Computed values

* H-terminated Si(110) (apart from the reaction site), band of the umbrella of CH3 bonded to Si (one mode per cell) at the reacting site after the step SiH3CH3(g) → SiH2CH3* + H* (at two bonded surface atoms (bare Si and bare Si)), simulation cell of 1.3 nm²: r2SCAN+rVV10 (remark: not checked against measurements; this method's intensities are noisy on Si and Ge, and weak ones by twofold or more; the product may have lower forms) surface-normal component of the infrared intensity per cell 3.6 km/mol
* Q³ α-cristobalite SiO2(101) surface (4.9 SiOH nm⁻²), band of the bend of OH bonded to Si (mixed with the motion of the slab's own bonds; Si-O stretch of OH bonded to Si; the 3rd highest in wavenumber of 3 such; one mode per cell) at the reacting site after the step Mo(CO)6 → Mo(CO)5* + CO, simulation cell of 1.6 nm²: rev-vdW-DF2 (remark: not checked against measurements; the product may have lower forms; less sure, as it couples to atoms that were held) surface-normal component of the infrared intensity per cell 35 km/mol